Formula, Symmetry, System, Theory, Result
Au3Sb2Sn (100), No. 139, 6.0 Å thick film, DFT (PBEsol), density of states within about 0.2 eV of the Fermi energy 0.486 states/eV per atom
TlSe-type GaInTe2, -, "Ga-site Re, 1 in every 8 substituted", r2SCAN meta-GGA, lattice parameter along the a axis 8.487 Å; unit-cell parameter c 6.869 Å; mean distance between the dopant and its 4 nearest neighbours 2.565 Å; ΔV_atom/V_atom -0.112 %